First-principles data

compound, space group, system, method, remark, result
CrVZrN3, "P3m1, trigonal", -, DFT (PBEsol), -, lattice parameter a 3.037 Å; cell parameter along the c axis 7.162 Å; calculated density 6.856 g cm⁻³; mean NN distance 2.086 Å
LuWN3, C2/m, -, DFT (PBEsol), doubtful: the gap is so narrow that the bands may be inverted, hole eff. mass (directional harmonic avg.) 1.489 m_e
strontium metavanadate, "P-31m, trigonal", -, DFT (PBEsol), doubtful, hole eff. mass (directional harmonic avg.) 1.105 m_e
Zr4Pt2NiPd, "P1, triclinic", P1 order with 67% unlike pairs, r2SCAN meta-GGA, -, calculated density 10.33 g cm⁻³; mean NN distance 2.736 Å; lattice parameter a 6.906 Å; b-axis length 7.692 Å; cell parameter along the c axis 9.387 Å
Kr, P63/mmc, +1% uniaxial strain along [1-100], DFT-LDA, -, lowest optical phonon frequency at Γ (imaginary shown as negative) 29.91 cm⁻¹
TaCoSi, "F-43m, cubic", -, DFT-LDA, -, incompressibility 231 GPa
Pt6NiBi, "P4/mmm, tetragonal", -, DFT (PBEsol), -, transverse sound velocity vt of the polycrystalline aggregate 1.622 km/s; θD from the mean sound velocity 218.3 K
copper(I) telluride, "Cmcm, orthorhombic", +2% biaxial strain in the (010) plane, r²SCAN+D3(BJ), -, DOS within ~0.2 eV of EF 0.398 states/eV per atom; E_strained − E_unstrained 2.280 meV atom⁻¹; ⟨σ∥⟩ (tension positive) 0.862 GPa